First-principles data

| Compound | Symmetry | System | Functional | Result |
|---|---|---|---|---|
| Aurivillius-phase SrBi2Ta2O9 | Cmc21 | - | r²SCAN+rVV10 | G-modulus 69 GPa; Young's modulus (Y) 162 GPa |
| hollandite-type KMn6O12 | No. 87 | - | r²SCAN+U, with HSE06's ε∞ | static relative permittivity 13.5 |
| V2SiO4 | Fd-3m | - | r²SCAN+U | G-modulus 109 GPa; Young's modulus (Y) 277 GPa |
| Fe5IrSi2 | P-4m2 | (100) surface | r²SCAN | surface formation energy 2.09 J/m^2 |
| La4Sb2Te | No. 122 | - | r²SCAN+rVV10 | B0 61 GPa |
| cubic antiperovskite Mn3InN | - | (110)-oriented surface | r²SCAN | surface formation energy 1.26 J/m^2 |
| Ba2Sn3O8 | No. 12 | - | PBE0 | ΔHf -2.12 eV atom⁻¹ |
| ZrIn | No. 123 | - | r²SCAN | Fermi velocity (RMS average) 6.11 10⁵ m/s; plasma frequency for light polarized along a 5.44 eV; ωp (E ∥ b) 5.44 eV; ħω_p,c 4.15 eV |